Calculated properties

compound; space group; theory; κL,avg (300 K, isotopically pure, BTE, HSE06) [W m⁻¹ K⁻¹]
ScInTe3; Cmc2_1; HSE06+D3; 2.53